When a substitutional palladium impurity at the platinum site in Rh7Pt [Fm-3m] (1 in 4) is calculated with r2SCAN+rVV10, the N(E) within ~0.4 eV of EF is 1.344 states/eV per atom.
When a substitutional phosphorus impurity at the arsenic site in ScAsTe [P4/nmm] (1 in 8) is calculated with GGA-PBEsol, the N(E) within ~0.4 eV of EF is 0.319 states/eV per atom.
When a neutral As-on-Se antisite in La4BiAs2Se [P2/m] (32-atom cell) is calculated with HSE, the N(E) within ~0.4 eV of EF is 0.234 states/eV per atom.
We ran r2SCAN+rVV10 on ZrTaCo4 [F-43m] and found that its N(E) within ~0.4 eV of EF is 1.043 states/eV per atom, its spin polarization around the Fermi energy is 3.95 % and its maximum local spin moment is 1.420 μ_B.
When neutral titanium on the tantalum site in Ti3TaWC5 [R3m] (40-atom cell) is calculated with r²SCAN, the N(E) within ~0.4 eV of EF is 0.280 states/eV per atom.
We ran r2SCAN-L on SrAg3Ga9 [P-1] and found that its N(E) within ~0.4 eV of EF is 0.339 states/eV per atom.
We ran r²SCAN on neutral gallium on the magnesium site in MgLaCuGa [F-43m] (32-atom cell) and found that its N(E) within ~0.4 eV of EF is 0.414 states/eV per atom.
We ran r2SCAN+D4 on Cu3Ag3O2 [P1] and found that its N(E) within ~0.4 eV of EF is 0.259 states/eV per atom.
We ran WC on a neutral oxygen vacancy defect (next to 1 Cu and 1 Ru) in Ba3RuCu2O9 [P-3m1] (30-atom cell) and found that its N(E) within ~0.4 eV of EF is 0.462 states/eV per atom, its spin polarization around the Fermi energy is 37.62 %, its total spin moment per cell is 3.613 μ_B and its maximum local spin moment is 1.177 μ_B.
We ran r²SCAN on a substitutional magnesium impurity at the zinc site (site 3 of 3) in Sc4AuZn3 [P4/mmm] (1 in 12) and found that its N(E) within ~0.4 eV of EF is 0.676 states/eV per atom.
We ran r²SCAN on P substituting for N (site 2 of 3) in Ti7C2N5 [C2/m] (10% P) and found that its N(E) within ~0.4 eV of EF is 0.377 states/eV per atom.
We ran r²SCAN on hexagonal Y3Ge5 [P-62c] and found that its N(E) within ~0.4 eV of EF is 0.285 states/eV per atom.
We ran rMS-RPBEl on Ir3Co5Ni2 [P3m1] and found that its N(E) within ~0.4 eV of EF is 1.070 states/eV per atom, its spin polarization around the Fermi energy is -33.02 % and its maximum local spin moment is 1.891 μ_B.
When a neutral Mo vacancy (site 2 of 2) in TaWMo2N4 [C2] (24-atom cell) is calculated with HSE, the N(E) within ~0.4 eV of EF is 0.233 states/eV per atom.
When Ti6Rh7Al16 [Fm-3m] is calculated with r²SCAN, the N(E) within ~0.4 eV of EF is 0.533 states/eV per atom.
When a substitutional antimony impurity at the tin site in A15 niobium-three-tin [Pm-3n] (1 in 8) is calculated with HSE, the N(E) within ~0.4 eV of EF is 0.931 states/eV per atom.
We ran GGA-PBEsol on Lu substituting for Y in YHfCo4 [F-43m] (1 in 4) and found that its N(E) within ~0.4 eV of EF is 1.243 states/eV per atom, its spin polarization around the Fermi energy is -37.94 % and its maximum local spin moment is 0.839 μ_B.
We ran HLE17 on Sc4SnSbTe2 [P2/m] and found that its N(E) within ~0.4 eV of EF is 0.526 states/eV per atom.
We ran r2SCAN+rVV10 on Al substituting for Pt (site 3 of 4) in WPt9In2 [P4/mmm] (1 in 18) and found that its N(E) within ~0.4 eV of EF is 0.509 states/eV per atom.
When Zr2Nb2Fe4AsP3 [Pm] is calculated with GGA-PBEsol, the N(E) within ~0.4 eV of EF is 0.675 states/eV per atom and the mixing energy relative to ZrNbFe2P2 and ZrNbFe2As2 in the Pmn21 structure is 5.175 meV atom⁻¹.
We ran GGA-PBEsol on vanadium digermanide [Fmmm] and found that its N(E) within ~0.4 eV of EF is 0.473 states/eV per atom.
We ran GGA-PBEsol on Ge substituting for Mn in AlB2-type MnB2 [P6/mmm] (1 in 8) (remark: not the ground state; doubtful: it relaxed to a cell whose proportions differ from the given one's by over 8%) and found that its N(E) within ~0.4 eV of EF is 0.425 states/eV per atom, its spin polarization around the Fermi energy is 1.84 %, its total spin moment per cell is 12.36 μ_B and its maximum local spin moment is 2.010 μ_B.
When antiperovskite Sc3InN is calculated with MS0, the N(E) within ~0.4 eV of EF is 0.459 states/eV per atom.
We ran DFT-LDA on a neutral barium vacancy defect (site 1 of 2) in Ba3InSb2O9 [P-3m1] (45-atom cell) and found that its N(E) within ~0.4 eV of EF is 0.034 states/eV per atom.